Computed values

Task: estimate the LAK result for PtBaSi (P2_13) (r²SCAN geometry).
Answer: G/A (ballistic) across (001) 0.168 ×10¹⁵ S/m², G/A (ballistic) across (110) 0.177 ×10¹⁵ S/m² and G/A (ballistic) across (111) 0.180 ×10¹⁵ S/m²

Q: What does r²SCAN give for Re2C (P63/mmc) (r2SCAN structure)?
A: The G/A (ballistic) across (0001) is 0.903 ×10¹⁵ S/m², the G/A (ballistic) across (10-10) is 0.503 ×10¹⁵ S/m², the G/A (ballistic) across (11-20) is 0.500 ×10¹⁵ S/m² and the G/A (ballistic) across (10-11) is 0.564 ×10¹⁵ S/m².

Task: estimate the TASK result for Ti3SiC2 (P63/mmc) (remark: not checked against measurements).
Answer: G/A (ballistic) across (0001) 0.484 ×10¹⁵ S/m², G/A (ballistic) across (10-10) 0.472 ×10¹⁵ S/m², G/A (ballistic) across (11-20) 0.475 ×10¹⁵ S/m², G/A (ballistic) across (10-11) 0.482 ×10¹⁵ S/m² and average Sharvin conductance per unit area over all plane orientations 0.506 ×10¹⁵ S/m²

Task: estimate the PBEsol result for KSn2 (P63/mmc) (r2SCAN structure).
Answer: G/A (ballistic) across (0001) 0.369 ×10¹⁵ S/m², G/A (ballistic) across (10-10) 0.420 ×10¹⁵ S/m², G/A (ballistic) across (11-20) 0.441 ×10¹⁵ S/m² and G/A (ballistic) across (10-11) 0.441 ×10¹⁵ S/m²

Task: estimate the PBEsol result for La2Al3Ge4 (Cmce) (r2SCAN structure, axes a < c < b).
Answer: G/A (ballistic) across (111) 0.321 ×10¹⁵ S/m²

Q: What does r2SCAN + spin-orbit coupling give for PdY (Cmcm) (remark: not checked against measurements)?
A: The G/A (ballistic) across (001) is 0.725 ×10¹⁵ S/m², the G/A (ballistic) across (100) is 0.563 ×10¹⁵ S/m², the G/A (ballistic) across (010) is 0.402 ×10¹⁵ S/m², the G/A (ballistic) across (110) is 0.566 ×10¹⁵ S/m², the G/A (ballistic) across (101) is 0.680 ×10¹⁵ S/m² and the G/A (ballistic) across (011) is 0.683 ×10¹⁵ S/m².

Task: estimate the HSE06 result for PdIrB (Fdd2) (crystal structure from r2SCAN, cell edges c, a, b in order of increasing length).
Answer: G/A (ballistic) across (111) 0.436 ×10¹⁵ S/m²

Task: estimate the r2SCAN + spin-orbit coupling result for Ni2Ga3 (P-3m1) (remark: not checked against measurements).
Answer: G/A (ballistic) across (0001) 0.461 ×10¹⁵ S/m², G/A (ballistic) across (10-10) 0.608 ×10¹⁵ S/m², G/A (ballistic) across (11-20) 0.597 ×10¹⁵ S/m², G/A (ballistic) across (10-11) 0.577 ×10¹⁵ S/m² and average Sharvin conductance per unit area over all plane orientations 0.564 ×10¹⁵ S/m²

Task: estimate the LAK result for Ga5Pd (I4/mcm) (r²SCAN geometry).
Answer: G/A (ballistic) across (001) 0.516 ×10¹⁵ S/m², G/A (ballistic) across (100) 0.251 ×10¹⁵ S/m², G/A (ballistic) across (110) 0.241 ×10¹⁵ S/m², G/A (ballistic) across (101) 0.369 ×10¹⁵ S/m² and G/A (ballistic) across (111) 0.333 ×10¹⁵ S/m²

Task: estimate the r2SCAN + spin-orbit coupling result for Tl (Fm-3m) (r²SCAN geometry) (remark: the lattice has imaginary phonons at 295 K in one or more functionals).
Answer: G/A (ballistic) across (001) 0.849 ×10¹⁵ S/m², G/A (ballistic) across (110) 0.792 ×10¹⁵ S/m² and G/A (ballistic) across (111) 0.833 ×10¹⁵ S/m²

Q: What does PBEsol give for FeB-type HfSi (Pnma) (r2SCAN structure, axes b < c < a)?
A: The G/A (ballistic) across (111) is 0.248 ×10¹⁵ S/m².

Task: estimate the r2SCAN + spin-orbit coupling result for Co3ZrB2 (R-3m) (r²SCAN geometry).
Answer: G/A (ballistic) across (0001) 0.626 ×10¹⁵ S/m², G/A (ballistic) across (10-10) 0.294 ×10¹⁵ S/m², G/A (ballistic) across (11-20) 0.293 ×10¹⁵ S/m² and G/A (ballistic) across (10-11) 0.474 ×10¹⁵ S/m²

Task: estimate the PBEsol result for InHg (R-3m) (r²SCAN geometry).
Answer: G/A (ballistic) across (0001) 0.969 ×10¹⁵ S/m², G/A (ballistic) across (10-10) 0.874 ×10¹⁵ S/m², G/A (ballistic) across (11-20) 0.854 ×10¹⁵ S/m² and G/A (ballistic) across (10-11) 0.887 ×10¹⁵ S/m²

Task: estimate the r2SCAN + spin-orbit coupling result for In2PtCa (Cmcm) (r2SCAN-relaxed structure, a < c < b).
Answer: G/A (ballistic) across (111) 0.466 ×10¹⁵ S/m²

Task: estimate the LAK result for Zn11Y3 (Immm) (r2SCAN-relaxed structure, a < b < c).
Answer: G/A (ballistic) across (001) 0.404 ×10¹⁵ S/m², G/A (ballistic) across (100) 0.556 ×10¹⁵ S/m², G/A (ballistic) across (010) 0.375 ×10¹⁵ S/m², G/A (ballistic) across (110) 0.534 ×10¹⁵ S/m², G/A (ballistic) across (101) 0.547 ×10¹⁵ S/m² and G/A (ballistic) across (011) 0.401 ×10¹⁵ S/m²

Q: What does r²SCAN give for Nb3AsTe3 (P63/m) (r2SCAN structure)?
A: The G/A (ballistic) across (0001) is 0.208 ×10¹⁵ S/m², the G/A (ballistic) across (10-10) is 0.110 ×10¹⁵ S/m², the G/A (ballistic) across (11-20) is 0.109 ×10¹⁵ S/m² and the G/A (ballistic) across (10-11) is 0.197 ×10¹⁵ S/m².

Task: estimate the LAK result for ScGe2 (Cmcm) (crystal structure from r2SCAN, cell edges c, a, b in order of increasing length).
Answer: G/A (ballistic) across (001) 0.698 ×10¹⁵ S/m², G/A (ballistic) across (100) 0.595 ×10¹⁵ S/m², G/A (ballistic) across (010) 0.441 ×10¹⁵ S/m², G/A (ballistic) across (110) 0.589 ×10¹⁵ S/m², G/A (ballistic) across (101) 0.626 ×10¹⁵ S/m² and G/A (ballistic) across (011) 0.694 ×10¹⁵ S/m²

Task: estimate the LAK result for NiAs-type IrSn (P63/mmc) (remark: not checked against measurements).
Answer: G/A (ballistic) across (0001) 0.611 ×10¹⁵ S/m², G/A (ballistic) across (10-10) 0.726 ×10¹⁵ S/m², G/A (ballistic) across (11-20) 0.714 ×10¹⁵ S/m², G/A (ballistic) across (10-11) 0.685 ×10¹⁵ S/m² and average Sharvin conductance per unit area over all plane orientations 0.673 ×10¹⁵ S/m²

Task: estimate the HSE06 result for CrB-type AlHf (Cmcm) (r2SCAN-relaxed structure, a < c < b).
Answer: G/A (ballistic) across (001) 0.427 ×10¹⁵ S/m², G/A (ballistic) across (100) 0.822 ×10¹⁵ S/m², G/A (ballistic) across (010) 0.392 ×10¹⁵ S/m², G/A (ballistic) across (110) 0.804 ×10¹⁵ S/m², G/A (ballistic) across (101) 0.737 ×10¹⁵ S/m² and G/A (ballistic) across (011) 0.422 ×10¹⁵ S/m²

Q: What does HSE06 give for Au2Nb (P6/mmm) (remark: not checked against measurements; the lattice has imaginary phonons at 295 K in one or more functionals)?
A: The G/A (ballistic) across (0001) is 0.600 ×10¹⁵ S/m², the G/A (ballistic) across (10-10) is 0.225 ×10¹⁵ S/m², the G/A (ballistic) across (11-20) is 0.230 ×10¹⁵ S/m², the G/A (ballistic) across (10-11) is 0.533 ×10¹⁵ S/m² and the average Sharvin conductance per unit area over all plane orientations is 0.404 ×10¹⁵ S/m².

Q: What does r2SCAN + spin-orbit coupling give for Lu3Ir (Pnma) (r2SCAN structure, axes c < a < b)?
A: The G/A (ballistic) across (001) is 0.193 ×10¹⁵ S/m², the G/A (ballistic) across (100) is 0.179 ×10¹⁵ S/m², the G/A (ballistic) across (010) is 0.194 ×10¹⁵ S/m², the G/A (ballistic) across (110) is 0.185 ×10¹⁵ S/m², the G/A (ballistic) across (101) is 0.183 ×10¹⁵ S/m² and the G/A (ballistic) across (011) is 0.197 ×10¹⁵ S/m².

Q: What does r²SCAN give for VYB4 (Pbam) (crystal structure from r2SCAN, cell edges c, a, b in order of increasing length)?
A: The G/A (ballistic) across (001) is 0.207 ×10¹⁵ S/m², the G/A (ballistic) across (100) is 0.121 ×10¹⁵ S/m², the G/A (ballistic) across (010) is 0.173 ×10¹⁵ S/m², the G/A (ballistic) across (110) is 0.137 ×10¹⁵ S/m², the G/A (ballistic) across (101) is 0.191 ×10¹⁵ S/m² and the G/A (ballistic) across (011) is 0.206 ×10¹⁵ S/m².

Task: estimate the PBEsol result for Ir2LaAs2 (P4/nmm) (r²SCAN geometry).
Answer: G/A (ballistic) across (001) 0.288 ×10¹⁵ S/m², G/A (ballistic) across (100) 0.419 ×10¹⁵ S/m², G/A (ballistic) across (110) 0.403 ×10¹⁵ S/m², G/A (ballistic) across (101) 0.416 ×10¹⁵ S/m² and G/A (ballistic) across (111) 0.403 ×10¹⁵ S/m²

Task: estimate the PBEsol result for NbInS2 (P-6m2) (r²SCAN geometry).
Answer: G/A (ballistic) across (0001) 0.214 ×10¹⁵ S/m², G/A (ballistic) across (10-10) 0.303 ×10¹⁵ S/m², G/A (ballistic) across (11-20) 0.298 ×10¹⁵ S/m² and G/A (ballistic) across (10-11) 0.305 ×10¹⁵ S/m²

Task: estimate the LAK result for Sc5Ge3 (P6_3/mcm) (r²SCAN geometry).
Answer: G/A (ballistic) across (0001) 0.231 ×10¹⁵ S/m², G/A (ballistic) across (10-10) 0.200 ×10¹⁵ S/m², G/A (ballistic) across (11-20) 0.198 ×10¹⁵ S/m² and G/A (ballistic) across (10-11) 0.228 ×10¹⁵ S/m²

Task: estimate the HSE06 result for filled skutterudite SnCo4Sb12 (r²SCAN geometry).
Answer: G/A (ballistic) across (001) 0.254 ×10¹⁵ S/m², G/A (ballistic) across (110) 0.279 ×10¹⁵ S/m² and G/A (ballistic) across (111) 0.288 ×10¹⁵ S/m²

Task: estimate the LAK result for LaPt (Cmcm) (remark: not checked against measurements).
Answer: G/A (ballistic) across (111) 0.730 ×10¹⁵ S/m² and average Sharvin conductance per unit area over all plane orientations 0.678 ×10¹⁵ S/m²

Q: What does PBEsol give for B2 BePd (remark: not checked against measurements; the lattice has imaginary phonons at 295 K in one or more functionals)?
A: The G/A (ballistic) across (001) is 0.928 ×10¹⁵ S/m², the G/A (ballistic) across (110) is 0.915 ×10¹⁵ S/m², the G/A (ballistic) across (111) is 0.946 ×10¹⁵ S/m² and the average Sharvin conductance per unit area over all plane orientations is 0.930 ×10¹⁵ S/m².

Q: What does r²SCAN give for PbHgCa (P6_3/mmc) (r²SCAN geometry)?
A: The G/A (ballistic) across (0001) is 0.256 ×10¹⁵ S/m², the G/A (ballistic) across (10-10) is 0.342 ×10¹⁵ S/m², the G/A (ballistic) across (11-20) is 0.350 ×10¹⁵ S/m² and the G/A (ballistic) across (10-11) is 0.359 ×10¹⁵ S/m².

Q: What does r²SCAN give for YNi2 (Fd-3m) (r2SCAN structure)?
A: The G/A (ballistic) across (001) is 0.318 ×10¹⁵ S/m², the G/A (ballistic) across (110) is 0.334 ×10¹⁵ S/m² and the G/A (ballistic) across (111) is 0.343 ×10¹⁵ S/m².

Q: What does HSE06 give for A15 Mo3Al (Pm-3n) (remark: not checked against measurements)?
A: The G/A (ballistic) across (001) is 0.574 ×10¹⁵ S/m², the G/A (ballistic) across (110) is 0.498 ×10¹⁵ S/m², the G/A (ballistic) across (111) is 0.513 ×10¹⁵ S/m² and the average Sharvin conductance per unit area over all plane orientations is 0.528 ×10¹⁵ S/m².

Q: What does PBEsol give for CaBe2Ge2-type Pt2SrAs2 (r²SCAN geometry)?
A: The G/A (ballistic) across (001) is 0.236 ×10¹⁵ S/m², the G/A (ballistic) across (100) is 0.545 ×10¹⁵ S/m², the G/A (ballistic) across (110) is 0.540 ×10¹⁵ S/m², the G/A (ballistic) across (101) is 0.514 ×10¹⁵ S/m² and the G/A (ballistic) across (111) is 0.528 ×10¹⁵ S/m².